## rock-salt MgO with 2 Sc on Mg sites and 2 N on O sites in a 16-formula-unit supercell, lowest arrangement found, stress-free, space group Fmmm, pseudocubic axes a ≤ b ≤ c
PBEsol results
remark: the same calculation in r2SCAN+rVV10 missed its lab check
soft-mode wavenumber along a: 371 cm-1
ω_soft (E ∥ b): 332 cm-1
soft-mode wavenumber along c: 332 cm-1
soft-mode fraction of the ionic dielectric constant along a: 0.74
soft-mode dielectric strength normalised to the sum over all polar phonons (E ∥ b): 0.12
relative contribution of the soft mode to the lattice dielectric constant along c: 0.12

## hafnium zirconate (Pc), substitutional W on the Hf site, polar orthorhombic phase, Hf and Zr in alternate (001) planes, charge -1, spin 3/2, about C1 symmetry, nucleus: O with 2 Zr at 2.01 to 2.14 Å and 1 W at 2.06 Å, 2.06 Å from the atom with the most spin
PBEsol on HSE06 geometries results
remark: the sign means little, as η is near 1
¹⁷O CQ: -2.28 MHz

## near-interface V_O at the 4H-SiC(1-100)/SiO2 interface, a-SiO2 side, 5.5 Å from interface 1, site with 2 Si nearest neighbors
HSE06 results
remark: one site in one model
net magnetic moment (spin only) in charge state +2: 0.00 μ_B
shortest Si-Si distance across the vacancy in charge state +2: 4.26 Å

## bare (001) surface of C54-TiSi2, Ta atom (bonded to 5 N) of intact adsorbed Ta(NMe2)5, adsorbate coverage of 0.64 per nm²
PBEsol ΔSCF on r²SCAN+rVV10 geometries results
remark: not checked against measurements; the thin slab distorts; the surface is metastable, as it has a lower form; at best metastable, as a reacted form is lower; a charge-transfer final state, so the main line may lie higher; less sure for a transition metal in a compound
core-level Ta 4f7/2 binding-energy shift (relative to Ta bonded to 5 N in gaseous Ta(NMe2)5, after adding the adsorbate-free surface's work function): -0.58 eV

## bixbyite indium sesquioxide (Ia-3), substitutional Mo on the In site complexed with substitutional Si on the In site, charge +2, spin 1, on the In site with 6 O at a mean 2.19 Å and the In site with 6 O at a mean 2.19 Å, about C1 symmetry, nucleus: In with 6 O at 2.11 to 2.35 Å, 3.42 Å from the atom with the most spin
DD-PBE0 on HSE06 geometries results
quadrupolar coupling constant CQ of ¹¹⁵In: 218 MHz
site spin magnetisation (Voronoi-cell integration): 0.007 electrons

## amorphous Si3N4 model with F and NH, rearranged, after 6.9 HF per square nanometre have adsorbed, surface unit cell of 1.16 nm²
HSE06//r²SCAN+rVV10 results
remark: a rebuilt layer, which a real surface needn't reach; one patch of a glass that a learned potential made
ΔE_vac vs. the unmodified surface (referenced to the potential deep in the slab): -0.15 eV

## an O vacancy near the interface of Al2O3 on Ge(001), 0.6 Å into the amorphous Al2O3 from interface 2, the lower (001) face of Ge against Al2O3, at a site bonded to 1 Al + 2 Ge
TASK results
remark: one site in one model; shallow levels aren't counted
thermodynamically stable charge state across the entire band gap of Ge: 0.00 e

## TS2 structure on the In–N cleavage pathway of In(OH)2(H2O)-NHIn(OH)2(H2O) (a molecular model of InN) reacting with H3PO4 in water, 3 further explicit waters, etchant at 1 mol/L, a path on which the metal first binds the new group; at this point: In-N breaks and H transfer
B3LYP-D4/C-PCM results
In–N_LG distance (LG: leaving group): 2.942 Å
magnitude of the imaginary wavenumber: 157 cm-1

## Hf-doped InGaZnO4 (R3m, 4% of Zn sites, 4.9×10²⁰ cm⁻³), ordered uncharged dopants in a crystal with separate gallium and zinc layers, r2SCAN-optimized lattice of the undoped material, spin-orbit effects ignored
LAK on r²SCAN geometries results
remark: not checked against measurements
number of free electrons per dopant atom: 2

## W on Zn's site with added H near the interface of amorphous Al2O3 on amorphous InGaZn4O7, 6.9 Å into the amorphous InGaZn4O7 from interface 1
TASK results
remark: one site in one model; the glass itself may hold the carrier; a lower state of another sort isn't counted; not checked against measurements
(+4/+3) charge transition level above the a-InGaZn4O7 VBM: 1.64 eV

## amorphous gallium zinc oxide with an atomic Ga:Zn ratio of 2:1, Ga atom (with a share of the trapped electrons; neighbours O at 1.86, 1.88 and 2.03 Å; nearest metal Ga at 2.39 Å; 1.89 Å from the defect) at an O vacancy (charge 0; the missing O was bonded to 3 Ga; nearest metals Ga at 1.4 Å, Ga at 1.9 Å, Ga at 2.7 Å, Zn at 3.2 Å and Ga at 3.5 Å)
LAK ΔSCF on r²SCAN geometries results
remark: not checked against measurements; a learned potential made the glass
Ga 2p chemical shift in binding energy, referenced to the average of all Ga sites in the defect-free film: -0.68 eV

## cobalt substituting for tungsten next to one hydrogen adatom in free-standing monolayer 2H-WSe2
HSE06 results
remark: such values missed their lab check
transition level ε(-1/-2) measured from the VBM: 2.15 eV
transition level ε(-1/-2) measured down from the CBM: -0.07 eV
absolute (-1/-2) transition level (vacuum level = 0): -3.33 eV

## Zn_6/CH3–Si(111) (one CH3 on each top-layer Si atom), prior to any reaction with the substrate
rev-vdW-DF2 results
remark: the same calculation in r2SCAN+rVV10 missed its lab check; may include a change of the surface itself; a larger cell may hold a lower, longer shape
E_upright/heaped − E_flat: -0.20 eV

## Ru at the Σ = 19 (331)[1-10] symmetric tilt boundary in face-centered cubic Cu, substitutional solute on the Cu site, 3.59 atoms nm⁻²
LAK + Landauer transport results
remark: the same calculation in r2SCAN missed its lab check on pure metals' clean boundaries; may not be converged
ΔRA relative to the clean boundary: 0.275 fΩ m²
area-normalized resistance: 0.538 fΩ m²
mean electron reflectivity: 38.4 %
area-normalized Landauer conductance: 0.7126 ×10¹⁵ S/m²

## RuSi (Pm-3m), Ta migration by the interstitial mechanism
r²SCAN results
μ(Ta) in the lowest-energy state: 0 μ_B
ground-state relaxation volume: 32.6 Å^3
shortest Ta–Si interatomic distance in the most stable configuration: 2.61 Å
shortest Ta–Ru interatomic distance in the most stable configuration: 2.66 Å

## reaction of H3O⁺(aq) with the GeO2 model cluster Ge(OGeH3)2(OH)-OGeH3 that hydrolyzes the Ge–O bond, 3 additional explicit water molecules, 1 M etchant, associative mechanism
PBE0-D3(BJ)/SMD//B3LYP-D4 results
remark: this method missed its lab check; probably too high, as the hydronium must stay beside the bond
Gibbs free energy of TS3 (Ge-O bond cleavage) relative to the separated reactants at 25 °C: 45.2 kJ/mol
relative Gibbs energy of the post-reaction complex (25 °C, separated reactants as zero): 17.0 kJ/mol

## Si-N bond breaking by H2O (aqueous, Si3N4 cluster model Si(NH2)2(OH)-NHSiH3), +2 explicit H2O, pure H2O, associative
r²SCAN-D4/SMD//B3LYP-D4 results
remark: this method missed its lab check
ΔG_TS4 relative to the sum of the isolated reactants (Si-N scission, T = 25 °C): 22.9 kJ/mol
relative Gibbs energy of the post-reaction complex (25 °C, separated reactants as zero): -41.5 kJ/mol

## NiPr2⁺ (rearranged structure) + BH2⁻ ion-pair channel of electron collisions with BH2(NiPr2) in the gas phase
CCSD(T)//ωB97X-D3(BJ) results
remark: not checked against measurements; a ground state's spin is unsure
minimum energy thermochemically required for the reaction at 0 K: 10.01 eV

## OH-terminated α-cristobalite SiO2(101) with 4.9 single Si-OH groups per nm², band of the Ti-O stretch of O bonded to Hf and Ti (one mode per cell) at the reacting site after the step Hf-O-H* + Ti(OMe)4 → Hf-O-Ti(OMe)3* + MeOH (earlier: HfCl4 binds at O-H and loses Cl as HCl, then H2O replaces the grafted group's Cl with OH, releasing HCl (three times)), 1.6 nm² supercell
rev-vdW-DF2 results
remark: such values missed their lab check in r2SCAN+rVV10; the product may have lower forms; less sure, as it couples to atoms that were held
vibrational frequency in the harmonic approximation: 756 cm-1

## reaction Co(tmeda)Cl2* → CoCl2* + tmeda* on Si-terminated CoSi2(111) precovered with 6.1 I per nm², 1.49 nm² cell, tmeda: tetramethylethylenediamine
harmonic transition-state theory on optB88-vdW//rev-vdW-DF2 results
remark: the same calculation in rev-vdW-DF2 missed its lab check on clean surfaces' barriers; an adsorbed state may be short-lived; the layer rearranges into a higher form than its reference, and a lower one may exist; the search may have missed a lower arrangement of the layer; getting through the layer probably has a higher barrier; may be too fast, as any rise to the separated fragments isn't counted
log10 of the forward rate constant in s⁻¹ at 200 °C: 8.0
log10 of the forward rate constant in s⁻¹ at 300 °C: 8.9
log10 of the forward rate constant in s⁻¹ at 400 °C: 9.6

## isolated slab of 6 cation layers cleaved from bulk rutile TiO2 (P42/mnm) along the (110) plane, unpassivated slab, 2×1 in-plane supercell, 2 Dy in place of Ti and 1 missing O per 38 Å², dopants in the second cation plane
one-shot HSE06 on r²SCAN+rVV10 orbitals and geometries results
remark: not checked against measurements; the k-mesh can miss a band edge; 4f levels left out
depth of the valence band maximum below the vacuum level of the face near the dopants: 8.63 eV
IE (face away from the dopants): 8.37 eV

## NbOI2-type NbOF2 monolayer, in a form with the cell's two metals shifted opposite ways, on the polar form's lattice
PBEsol results
remark: not checked against measurements
energy relative to the polar phase: -2.89 meV per 8-atom cell

## the reaction Hf(HCl)NCl3* → HfNCl3* + HCl* on Hf/N-terminated HfN(100)
rev-vdW-DF2 results
remark: this method missed its lab check; freeing the products takes more than this barrier; only an estimate, as no saddle converged; a reactant or product has no intact minimum
intrinsic activation energy of the surface step, from the adsorbed reactant: 0.30 eV

## NH2NH adsorbed on Ru(0001) precovered with 1.3 hfac per nm², 1.59 nm² cell, hfac: hexafluoroacetylacetonate
r²SCAN+rVV10//rev-vdW-DF2 results
remark: the same calculation in rev-vdW-DF2 missed its lab check on clean surfaces
reaction energy of formation from gaseous NH3 and gaseous H2: -0.36 eV